Computed values

compound & symmetry & system & functional & remark & result \\
\hline
tetragonal TaP (tantalum phosphide) & I4_1md & free-standing [100] nanowire (d = 0.6 nm), 6 atoms/cell, cell formula Ta3P3, 300 K, I ∥ wire axis & PBEsol on rescaled r2SCAN geometries & not checked against measurements & ballistic conductance 5.00 G₀; ballistic conductance per unit cross-sectional area 1.38 ×10¹⁵ S/m²; ballistic conductance per unit area relative to bulk 27.1; CRTA conductivity divided by the bulk value at identical τ 28.8 \\
Al & Fm-3m & free-standing 0.55 nm diameter [100] nanowire, 6 atoms per repeat, 300 K, current along the wire & RPBE on rescaled r2SCAN geometries & not checked against measurements; partly reconstructed from the ideal cut & ballistic conductance 5.04 G₀; ballistic conductance per unit cross-sectional area 1.58 ×10¹⁵ S/m²; ballistic conductance per unit area relative to bulk 1.03; CRTA conductivity divided by the bulk value at identical τ 0.969 \\
Co & P63/mmc & free-standing 0.98 nm diameter [2-1-10] nanowire, 18 atoms per repeat, 300 K, current along the wire & RPBE on rescaled PBEsol geometries & not checked against measurements; a lower magnetic state may have been missed & ballistic electrical conductance for a chemical potential shift of -0.2 eV 12.1 G₀; ballistic electrical conductance for a chemical potential shift of -0.1 eV 13.4 G₀; ballistic electrical conductance for a chemical potential shift of +0.1 eV 14.1 G₀; ballistic electrical conductance for a chemical potential shift of +0.2 eV 14.1 G₀ \\
orthorhombic TiSi2 (titanium disilicide) & Fddd & free-standing [001] nanowire (d = 0.79 nm), axes chosen so that a < b < c, 30-atom Ti10Si20 repeat unit, axial transport at 300 K & PBEsol on rescaled r2SCAN geometries & not checked against measurements; partly reconstructed from the ideal cut & ballistic electrical conductance for a chemical potential shift of -0.2 eV 1.41 G₀; ballistic electrical conductance for a chemical potential shift of -0.1 eV 1.66 G₀; ballistic electrical conductance for a chemical potential shift of +0.1 eV 0.882 G₀; ballistic electrical conductance for a chemical potential shift of +0.2 eV 1.37 G₀ \\
Nb & Im-3m & free-standing 0.65 nm diameter [100] nanowire, 6 atoms per repeat, 300 K, current along the wire & RPBE on rescaled r2SCAN geometries & not checked against measurements; functionals differ widely on its moments; its moments gain little, and may vanish with more k-points & ballistic conductance 6.22 G₀; ballistic conductance per unit cross-sectional area 1.44 ×10¹⁵ S/m²; ballistic conductance per unit area relative to bulk 0.760; CRTA conductivity divided by the bulk value at identical τ 0.888 \\
cubic Mo (molybdenum) & Im-3m & free-standing [110] nanowire (d = 1.27 nm), 36 atoms per unit cell, T = 300 K, transport along the wire axis & PBEsol on rescaled r2SCAN geometries & not checked against measurements; the k-mesh may miscount a channel & ballistic electrical conductance for a chemical potential shift of -0.2 eV 8.29 G₀; ballistic electrical conductance for a chemical potential shift of -0.1 eV 9.73 G₀; ballistic electrical conductance for a chemical potential shift of +0.1 eV 13.6 G₀; ballistic electrical conductance for a chemical potential shift of +0.2 eV 9.83 G₀ \\
cubic Cu (copper) & Fm-3m & free-standing [110] nanowire (d = 0.63 nm), 7 atoms per unit cell, T = 300 K, transport along the wire axis & PBEsol on rescaled r2SCAN geometries & not checked against measurements & ballistic electrical conductance for a chemical potential shift of -0.2 eV 5.00 G₀; ballistic electrical conductance for a chemical potential shift of -0.1 eV 5.65 G₀; ballistic electrical conductance for a chemical potential shift of +0.1 eV 6.00 G₀; ballistic electrical conductance for a chemical potential shift of +0.2 eV 5.96 G₀ \\
cubic Al1 Pt1 & P2_13 & free-standing [111] nanowire (d = 1.09 nm), 54 atoms/cell, cell formula Al27Pt27, 300 K, I ∥ wire axis & PBEsol on rescaled r2SCAN geometries & not checked against measurements; partly reconstructed from the ideal cut; the k-mesh may miscount a channel & ballistic conductance 3.22 G₀; ballistic conductance per unit cross-sectional area 0.270 ×10¹⁵ S/m²; ballistic conductance per unit area relative to bulk 1.30; CRTA conductivity divided by the bulk value at identical τ 0.449 \\